ordered Sn₀.₂₅Ge₀.₂₅Si₀.₅O₂ (Imm2, no. 44), under 10 GPa pressure; TPSS; volume per atom: 9.1 A^3/atom
Ga₂Al₃BN₆ (P3m1, no. 156); HSE; calculated direct band gap: 4.164 eV
BiAsSe₄ (I4₁/a, no. 88); GGA-PBE; volume per atom: 28.3 A^3/atom
Ta₃Re₇ (P3m1, no. 156), under 4 GPa pressure; SevenNet-0 (machine-learned potential); volume per atom: 15.9 A^3/atom
Cd₃STe₂ (Cm, no. 8), -1.2% equibiaxial strain in (001); HSE06@PBE; calculated bandgap energy: 0.93 eV
CdIn2Se4 (P-42m), +4.5% shear strain between [110] and [001]; LDA; strain energy: 4.122 meV atom⁻¹; shear stress σs: 1.089 GPa
B1 AlN, +1% equibiaxial strain in (111); GW (G₀W₀@PBE); calculated bandgap energy: 5.75 eV; vs experiment: unstrained AlN (P63mc): band gap = 6.1 eV (direct)
thortveitite-type Zn₂V₂O₇, +3% equibiaxial strain in (010); GW (G₀W₀@PBE); calculated bandgap energy: 3.76 eV
B-Nb₂O₅ (C2/c, no. 15); GGA-PBEsol; conduction-band effective mass: 1.20 m_e; vs experiment: Nb2O5 (α): electron mass = 4 m_e (oxygen-deficient, n-type, Seebeck effect)
Sc2O3 (Pna21); r²SCAN (remark: doubtful); conduction-band effective mass: 7.29 m_e
Heusler MnPd₂Sb, uniaxial [001] strain of -0.8%; MACE-MPA-0 (machine-learned potential); strain energy: 0.034 meV atom⁻¹; uniaxial stress (+ tensile, − compressive): -0.079 GPa
HT-clinoenstatite MgSiO₃, -0.75% equibiaxial strain in (001); GGA-PBE; strain energy: 0.733 meV atom⁻¹; average in-plane normal stress (+ tensile, − compressive): -1.353 GPa